DFT results

## untwisted double-layer WS2 with staggered AbA BcB stacking order, εxx = εyy = +4%, atomic planes listed from the bottom, A/B/C for anions and a/b/c for cations
optB86b-vdW results
remark: not checked against measurements
electrostatic potential step (vacuum above minus below): -71.3 mV
interlayer shear mode of rigid layers: 18.0 cm-1
interlayer breathing mode of rigid layers: 30.2 cm-1
splitting of the top two valence bands at K: 79 meV
mean electrostatic potential at the upper layer's atoms minus the lower's: -71.3 mV

## Janus H-WSTe monolayer (Te-W-S, S facing up) on a single WSe2 layer in AbA CaC registry, stacking notation starts at the bottom, capitals mark anions, common in-plane lattice imposed on the layers
HSE06-D3(BJ) on r²SCAN+rVV10 geometries results
remark: not checked against measurements
electrostatic potential step (vacuum above minus below): -1410.5 mV

## double-layer α-In2Se3 with an AcBbA lower layer (4-fold side up) and a BcCaB upper layer (4-fold side down), εxx = εyy = +1%, atomic planes listed from the bottom, A/B/C for anions and a/b/c for cations
HSE06-D3(BJ) on r²SCAN+rVV10 geometries results
remark: not checked against measurements; a layer's own planes slip at some shifts, so it may keep its form only by symmetry
electrostatic potential step (vacuum above minus below): 6.3 mV

## a parallel bilayer of BN in Ab Bc stacking, under a vertical pressure of 2 GPa, sites lettered from the bottom, anions in capitals
HSE06-D3(BJ) on r²SCAN+rVV10 geometries results
remark: not checked against measurements
electrostatic potential step (vacuum above minus below): 160.9 mV

## 6-monolayer-thick MoS2 film with AbA/BcB/CaC/AbA/BcB/CaC stacking order, stacking listed bottom to top, anions in uppercase
HSE06-D3(BJ) on r²SCAN+rVV10 geometries results
remark: not checked against measurements
electrostatic potential step (vacuum above minus below): -255.7 mV
out-of-plane 2D polarization (positive upward): -2.264 pC/m

## bilayer of WSSe (S-W-Se from the bottom) on MoSe2 midway between AbA BcB and AbA CaC stacking, stacking notation starts at the bottom, capitals mark anions, common in-plane lattice imposed on the layers
optB86b-vdW results
remark: not checked against measurements
electrostatic potential step (vacuum above minus below): 666.4 mV

## vdW trilayer of MoS2 (AbA, bottom), WS2 (BaB, middle) and MoS2 (AbA, top), stacking notation starts at the bottom, capitals mark anions, common in-plane lattice imposed on the layers
HSE06-D3(BJ) on r²SCAN+rVV10 geometries results
remark: not checked against measurements
electrostatic potential step (vacuum above minus below): 0.0 mV
out-of-plane 2D polarization (positive upward): 0.000 pC/m

## untwisted double-layer WSe2 with staggered AbA BcB stacking order, stacking listed bottom to top, anions in uppercase
rev-vdW-DF2 in Quantum ESPRESSO on VASP's geometries results
remark: not checked against measurements
electrostatic potential step (vacuum above minus below): -50.8 mV

## stack of α-In2Se3-type Ga2Se3 (fourfold side up), α-In2Se3-type Ga2Se3 (fourfold side up) and α-In2Se3-type Ga2Se3 (fourfold side down) (bottom to top) in AcBbA BaCcB CaAbC stacking, stacking listed bottom to top, anions in uppercase
LDA results
remark: not checked against measurements; rough, as the gap is nearly or fully closed
electrostatic potential step (vacuum above minus below): 739.8 mV
out-of-plane 2D polarization (positive upward): 6.550 pC/m

## MoSSe monolayer stacked on a MoSe2 monolayer in the AbA BaB configuration with its S-Mo-Se planes running upward, stacking notation starts at the bottom, capitals mark anions, common in-plane lattice imposed on the layers
rev-vdW-DF2 in Quantum ESPRESSO on VASP's geometries results
remark: not checked against measurements; a Janus layer's step is sensitive to this code's pseudopotentials
electrostatic potential step (vacuum above minus below): 568.4 mV

## an antiparallel bilayer of ZrSe2 in AbC AcB stacking, under a vertical pressure of 4 GPa, sites lettered from the bottom, anions in capitals
optB86b-vdW results
remark: not checked against measurements
electrostatic potential step (vacuum above minus below): 105.2 mV
interlayer shear mode of rigid layers: 22.4 cm-1
interlayer breathing mode of rigid layers: 53.3 cm-1
mean electrostatic potential at the upper layer's atoms minus the lower's: 84.0 mV